DFT results

Calculations on LaNb7O12 (space group P21/c, #14) with r²SCAN yield an electron effective mass for density of states calculations of 3.8 m₀, an electron effective density of states (Nc) at 300 K of 1.9e+20 cm^-3, an E_CB2 − E_CB1 of 0.00 eV, a valence-band hole effective mass of 2.6 m₀, a density of states effective mass of holes of 2.2 m₀ and a NV (300 K) of 8.2e+19 cm^-3.
Calculations on Ba2BiTaS6 (space group C2/m, #12) with r2SCAN+rVV10 yield an electron effective mass for density of states calculations of 0.35 m₀, an electron effective density of states (Nc) at 300 K of 5.1e+18 cm^-3, an E_CB2 − E_CB1 of 0.25 eV, a valence-band hole effective mass of 1.3 m₀, a density of states effective mass of holes of 4.3 m₀ and a NV (300 K) of 2.2e+20 cm^-3.
With r2SCAN+U, we obtain for ZnNiFeO(PO4)2 (space group Pnma, #62) an electron effective mass for density of states calculations of 5.7 m₀, an electron effective density of states (Nc) at 300 K of 3.4e+20 cm^-3, an energy offset of the next same-spin conduction band of 0.00 eV, a valence-band hole effective mass of 1.8 m₀, a density of states effective mass of holes of 5.0 m₀ and a NV (300 K) of 2.8e+20 cm^-3.
With r²SCAN, we obtain for Na2PdPtO4 (space group P2/m, #10) an electron effective mass for density of states calculations of 3.0 m₀, an electron effective density of states (Nc) at 300 K of 1.3e+20 cm^-3, an E_CB2 − E_CB1 of 0.95 eV, a valence-band hole effective mass of 3.7 m₀, a density of states effective mass of holes of 5.5 m₀ and a NV (300 K) of 3.3e+20 cm^-3.
With r²SCAN, we obtain for PbCuTe2O7 (space group Pbcm, #57) an electron effective mass for density of states calculations of 2.1 m₀, an electron effective density of states (Nc) at 300 K of 7.9e+19 cm^-3, an energy offset of the next same-spin conduction band of 0.00 eV, a valence-band hole effective mass of 4.4 m₀, a density of states effective mass of holes of 7.0 m₀ and a NV (300 K) of 4.6e+20 cm^-3.
Calculations on Na2IrCuH6 (space group P-3m1, #164) with r²SCAN yield an electron effective mass for density of states calculations of 1.2 m₀, an electron effective density of states (Nc) at 300 K of 3.2e+19 cm^-3, an E_CB2 − E_CB1 of 1.43 eV, a valence-band hole effective mass of 1.6 m₀, a density of states effective mass of holes of 3.1 m₀ and a NV (300 K) of 1.3e+20 cm^-3.
Calculations on YScIn2O6 (space group R3) with r²SCAN yield an electron effective mass for density of states calculations of 0.40 m₀, an electron effective density of states (Nc) at 300 K of 6.3e+18 cm^-3, an E_CB2 − E_CB1 of 2.26 eV, a valence-band hole effective mass of 3.3 m₀, a density of states effective mass of holes of 14 m₀ and a NV (300 K) of 1.3e+21 cm^-3.
With r²SCAN, we obtain for CaFe4Si6 (space group I-42m) an electron effective mass for density of states calculations of 4.4 m₀, an electron effective density of states (Nc) at 300 K of 2.3e+20 cm^-3, an energy offset of the next same-spin conduction band of 0.08 eV, a valence-band hole effective mass of 2.1 m₀, a density of states effective mass of holes of 3.9 m₀ and a NV (300 K) of 2e+20 cm^-3.
Calculations on C8H14Cl2N2O2Pd (space group P-1, #2) with r2SCAN+rVV10 yield an electron effective mass for density of states calculations of 10 m₀, an electron effective density of states (Nc) at 300 K of 8.5e+20 cm^-3, an E_CB2 − E_CB1 of 0.00 eV, a valence-band hole effective mass of 37 m₀, a density of states effective mass of holes of 15 m₀ and a NV (300 K) of 1.4e+21 cm^-3.
Calculations on Mn9(PO4)8 (space group P-1, #2) with r2SCAN+U yield an electron effective mass for density of states calculations of 6.5 m₀, an electron effective density of states (Nc) at 300 K of 4.2e+20 cm^-3, an energy offset of the next same-spin conduction band of 0.50 eV, a separation between Ec↑ and Ec↓ of 0.64 eV, a valence-band hole effective mass of 44 m₀ and a density of states effective mass of holes of 9.0 m₀.
With r²SCAN, we obtain for Na2SrZrF8 (space group I-4, #82) an electron effective mass for density of states calculations of 40 m₀, an electron effective density of states (Nc) at 300 K of 6.4e+21 cm^-3, an E_CB2 − E_CB1 of 0.73 eV, a valence-band hole effective mass of 14 m₀, a density of states effective mass of holes of 20 m₀ and a NV (300 K) of 2.3e+21 cm^-3.
With r2SCAN+rVV10, we obtain for Cs2PdI2Cl2 (space group Cmmm, #65) an electron effective mass for density of states calculations of 1.5 m₀, an electron effective density of states (Nc) at 300 K of 4.5e+19 cm^-3, an E_CB2 − E_CB1 of 3.20 eV, a valence-band hole effective mass of 2.1 m₀, a density of states effective mass of holes of 2.2 m₀ and a NV (300 K) of 8.3e+19 cm^-3.
With r2SCAN+rVV10, we obtain for C12H13ClN2O (space group Pmn21) an electron effective mass for density of states calculations of 9.5 m₀, an electron effective density of states (Nc) at 300 K of 7.3e+20 cm^-3, an E_CB2 − E_CB1 of 0.00 eV, a valence-band hole effective mass of 3.4 m₀, a density of states effective mass of holes of 7.6 m₀ and a NV (300 K) of 5.2e+20 cm^-3.
Calculations on Li2ScPuSe4 (space group P2/m, #10) with r²SCAN yield an electron effective mass for density of states calculations of 13 m₀, an electron effective density of states (Nc) at 300 K of 1.2e+21 cm^-3, an energy offset of the next same-spin conduction band of 0.08 eV, a separation between Ec↑ and Ec↓ of 0.34 eV, a valence-band hole effective mass of 0.58 m₀ and a density of states effective mass of holes of 1.1 m₀.
With r2SCAN+rVV10, we obtain for C8H6BrIN2O3 (space group P-1, #2) an electron effective mass for density of states calculations of 4.1 m₀, an electron effective density of states (Nc) at 300 K of 2.1e+20 cm^-3, an E_CB2 − E_CB1 of 0.08 eV, a valence-band hole effective mass of 4.9 m₀, a density of states effective mass of holes of 3.4 m₀ and a NV (300 K) of 1.6e+20 cm^-3.
Calculations on C6H3N5 (space group P21/c, #14) with r2SCAN+rVV10 yield an electron effective mass for density of states calculations of 8.4 m₀, an electron effective density of states (Nc) at 300 K of 6.1e+20 cm^-3, an E_CB2 − E_CB1 of 0.00 eV, a valence-band hole effective mass of 8.7 m₀, a density of states effective mass of holes of 9.2 m₀ and a NV (300 K) of 7e+20 cm^-3.
With r²SCAN, we obtain for LaCuF6 (space group R-3) an electron effective mass for density of states calculations of 27 m₀, an electron effective density of states (Nc) at 300 K of 3.6e+21 cm^-3, an energy offset of the next same-spin conduction band of 0.00 eV, a valence-band hole effective mass of 46 m₀, a density of states effective mass of holes of 29 m₀ and a NV (300 K) of 3.9e+21 cm^-3.
Calculations on C28H18N4O8Zn2 (space group P-1, #2) with r2SCAN+rVV10 yield an electron effective mass for density of states calculations of 5.5 m₀, an electron effective density of states (Nc) at 300 K of 3.2e+20 cm^-3, an E_CB2 − E_CB1 of 0.34 eV, a valence-band hole effective mass of 13 m₀, a density of states effective mass of holes of 10 m₀ and a NV (300 K) of 8.2e+20 cm^-3.
With r²SCAN, we obtain for huntite-type LuAl3(BO3)4 an electron effective mass for density of states calculations of 4.6 m₀, an electron effective density of states (Nc) at 300 K of 2.5e+20 cm^-3, an E_CB2 − E_CB1 of 0.47 eV, a valence-band hole effective mass of 32 m₀, a density of states effective mass of holes of 23 m₀ and a NV (300 K) of 2.8e+21 cm^-3.
With r2SCAN+U, we obtain for TlFeCr2O8 (space group C2/m) an electron effective mass for density of states calculations of 6.7 m₀, an electron effective density of states (Nc) at 300 K of 4.3e+20 cm^-3, an energy offset of the next same-spin conduction band of 0.08 eV, a valence-band hole effective mass of 3.7 m₀, a density of states effective mass of holes of 11 m₀ and a NV (300 K) of 8.6e+20 cm^-3.
With r²SCAN, we obtain for Y2CS (space group R-3m) an electron effective mass for density of states calculations of 0.57 m₀, an electron effective density of states (Nc) at 300 K of 1.1e+19 cm^-3, an E_CB2 − E_CB1 of 3.85 eV, a valence-band hole effective mass of 0.49 m₀, a density of states effective mass of holes of 0.84 m₀ and a NV (300 K) of 1.9e+19 cm^-3.
Calculations on Sr6P2NCl3 (space group C2/m, #12) with r2SCAN+rVV10 yield an electron effective mass for density of states calculations of 1.3 m₀, an electron effective density of states (Nc) at 300 K of 3.6e+19 cm^-3, an E_CB2 − E_CB1 of 0.40 eV, a valence-band hole effective mass of 3.8 m₀, a density of states effective mass of holes of 6.9 m₀ and a NV (300 K) of 4.5e+20 cm^-3.
With r2SCAN+rVV10, we obtain for C14H17NO2 (space group P21, #4) an electron effective mass for density of states calculations of 4.6 m₀, an electron effective density of states (Nc) at 300 K of 2.5e+20 cm^-3, an E_CB2 − E_CB1 of 0.04 eV, a valence-band hole effective mass of 5.8 m₀, a density of states effective mass of holes of 8.4 m₀ and a NV (300 K) of 6.2e+20 cm^-3.
With r2SCAN+U, we obtain for ZnNiFe4O8 (space group R3m) an electron effective mass for density of states calculations of 1.4 m₀, an electron effective density of states (Nc) at 300 K of 4.3e+19 cm^-3, an energy offset of the next same-spin conduction band of 0.00 eV, a separation between Ec↑ and Ec↓ of 1.44 eV, a valence-band hole effective mass of 3.8 m₀ and a density of states effective mass of holes of 8.6 m₀.
Calculations on C8H20N2O2S (space group C2/c, #15) with r2SCAN+rVV10 yield an electron effective mass for density of states calculations of 1.6 m₀, an electron effective density of states (Nc) at 300 K of 4.9e+19 cm^-3, an E_CB2 − E_CB1 of 0.00 eV, a density of states effective mass of holes of 26 m₀, a NV (300 K) of 3.3e+21 cm^-3 and an energy offset between the first and second valence bands of 0.00 eV.
Calculations on Ba2NiTe3O12 (space group R-3m, #166) with r2SCAN+U yield an electron effective mass for density of states calculations of 0.42 m₀, an electron effective density of states (Nc) at 300 K of 6.7e+18 cm^-3, an energy offset of the next same-spin conduction band of 1.06 eV, a valence-band hole effective mass of 3.4 m₀, a density of states effective mass of holes of 3.4 m₀ and a NV (300 K) of 1.6e+20 cm^-3.
With r2SCAN+rVV10, we obtain for lizardite (Mg3Si2O5(OH)4) (space group P31m, #157) an electron effective mass for density of states calculations of 0.51 m₀, an electron effective density of states (Nc) at 300 K of 9.3e+18 cm^-3, an E_CB2 − E_CB1 of 2.82 eV, a valence-band hole effective mass of 4.2 m₀, a density of states effective mass of holes of 10 m₀ and a NV (300 K) of 8e+20 cm^-3.
With r²SCAN, we obtain for Mg3NpN4 (space group I4/mmm) an electron effective mass for density of states calculations of 5.7 m₀, an electron effective density of states (Nc) at 300 K of 3.4e+20 cm^-3, an energy offset of the next same-spin conduction band of 0.00 eV, a valence-band hole effective mass of 1.8 m₀, a density of states effective mass of holes of 4.6 m₀ and a NV (300 K) of 2.5e+20 cm^-3.
Calculations on CaLa2ZrO6 (space group R3, #146) with r²SCAN yield an electron effective mass for density of states calculations of 16 m₀, an electron effective density of states (Nc) at 300 K of 1.6e+21 cm^-3, an E_CB2 − E_CB1 of 0.12 eV, a valence-band hole effective mass of 3.5 m₀, a density of states effective mass of holes of 12 m₀ and a NV (300 K) of 1.1e+21 cm^-3.
Calculations on nickelaustinite (CaNi(AsO4)(OH)) with r2SCAN+U yield an electron effective mass for density of states calculations of 0.49 m₀, an electron effective density of states (Nc) at 300 K of 8.6e+18 cm^-3, an energy offset of the next same-spin conduction band of 0.46 eV, a valence-band hole effective mass of 2.9 m₀, a density of states effective mass of holes of 7.7 m₀ and a NV (300 K) of 5.3e+20 cm^-3.
With r²SCAN, we obtain for tetragonal silver monoxide an electron effective mass for density of states calculations of 4.8 m₀, an electron effective density of states (Nc) at 300 K of 2.7e+20 cm^-3, an E_CB2 − E_CB1 of 0.32 eV, a valence-band hole effective mass of 1.3 m₀, a density of states effective mass of holes of 3.0 m₀ and a NV (300 K) of 1.3e+20 cm^-3.
Calculations on C16H16Cl2N4 (space group P-1) with r2SCAN+rVV10 yield an electron effective mass for density of states calculations of 4.8 m₀, an electron effective density of states (Nc) at 300 K of 2.6e+20 cm^-3, an E_CB2 − E_CB1 of 0.08 eV, a valence-band hole effective mass of 33 m₀, a density of states effective mass of holes of 14 m₀ and a NV (300 K) of 1.3e+21 cm^-3.